Computed values

AgBiSeS [Cmc2$_{1}$] was studied in an optimally tuned hybrid (PBE-based), where its tuned share of exact exchange at short range equals 23.1 % and its spread of the Wannier function that it's tuned on equals 3.58 Å².
Cs$_{2}$Al$_{2}$O$_{3}$(O$_{2}$) [C2/m] was studied in an optimally tuned hybrid (PBE-based), where its tuned share of exact exchange at short range equals 38.6 % and its spread of the Wannier function that it's tuned on equals 2.03 Å².
HBTeO$_{4}$ [P1] was studied in an optimally tuned hybrid (PBE-based), where its tuned share of exact exchange at short range equals 28.6 % and its spread of the Wannier function that it's tuned on equals 0.87 Å².
Within an optimally tuned hybrid (PBE-based), Ga$_{2}$(NH$_{2}$)Cl$_{4}$ [P1] is found to have a tuned share of exact exchange at short range of 45.5 % and a spread of the Wannier function that it's tuned on of 1.34 Å².